Compound & Space group & Case & Theory & Remark & Result & measured \\
\hline
Ir$_{4}$CrV$_{3}$Zr$_{8}$ & Pm$\bar{3}$m & - & r2SCAN meta-GGA & - & formation energy from the elements -0.52 eV per atom & - \\
Mg2Zn3Se2O3 & P1 & on the lattice of Mg2Zn3S2O3 & HSE06 hybrid DFT & - & calculated band gap 2.41 eV & - \\
Ga$_{3}$Pd$_{2}$Gd & P6/mmm & - & SevenNet-l3i5 (machine-learned potential) & - & formation energy from the elements -0.76 eV per atom & - \\
C2N2 & Pbca & +1% biaxial strain in the (001) plane & HSEsol & - & calculated band gap 6.22 eV & - \\
AgCaAs$_{2}$ & P4/nmm & - & SOGGA & - & V/N 20.2 Å^3/atom & - \\
Rh$_{3}$Mn$_{2}$In & P4/mmm & -0.8% uniaxial strain parallel to [001] & BLYP & - & density of states N(E) averaged over approximately E$_{F}$ ± 0.2 eV 0.630 states/eV per atom; spin polarization around the Fermi energy 70.68 %; maximum local spin moment 3.409 μ_B & - \\
Pt2Si3 & P-4c2 & - & PET-OMat-S (machine-learned potential) & - & V/N 15.8 Å^3/atom & - \\
Ru$_{4}$NbTa & P$\bar{3}$m1 & - & DFT (PBEsol) & without LO-TO splitting & highest phonon wavenumber at q = 0 (without LO–TO splitting) 330 cm^-1 & - \\
Mn$_{2}$CaAs$_{2}$ & P$\bar{3}$m1 & - & r2SCAN meta-GGA & not the ground state & magnetic moment per atom 1.96 Bohr magnetons per atom & - \\
IrMo$_{3}$Ta$_{4}$ & Pmmm & +1.6% isotropic strain within the (001) plane & PET-MAD-S 1.6 (machine-learned potential) & - & strain energy per atom 8.415 meV/atom; average in-plane normal stress (+ tensile, − compressive) 4.941 GPa & - \\
SnSi$_{3}$C$_{2}$Ge$_{2}$ & Cm & - & r2SCAN meta-GGA & - & formation energy from the elements 0.33 eV per atom & - \\
Al$_{4}$SrBaO$_{8}$ & P1 & - & r2SCAN meta-GGA & doubtful: it includes the strain energy of another functional's geometry & formation energy from the elements -3.37 eV per atom & - \\
AuIn & P21/m & - & r2SCAN meta-GGA & - & mass per unit volume 12.17 g/cm³; mean nearest-neighbour (NN) spacing 2.813 Å; cell parameter a 6.273 Å; b-axis length 3.835 Å; c lattice constant 7.074 Å; β angle of the conventional unit cell 90.00 ° & - \\
VTi$_{3}$CN & Amm2 & - & HSE06 hybrid DFT & doubtful: it includes the strain energy of another functional's geometry & formation energy from the elements -1.06 eV per atom & - \\
chalcopyrite zinc germanium arsenide & I$\bar{4}$2d & - & HSE06 hybrid DFT & doubtful: it includes the strain energy of another functional's geometry & formation energy from the elements -0.24 eV per atom & formation enthalpy -73.2 kJ/mol, or -0.19 eV/atom \\
cobalt sulfarsenide (CoAsS) & P2$_{1}$/c & at the lattice parameters of CoPS & r2SCAN meta-GGA & - & mean nearest-neighbour (NN) spacing 2.195 Å; mean distance between the arsenic site and the 4 closest atoms 2.270 Å & - \\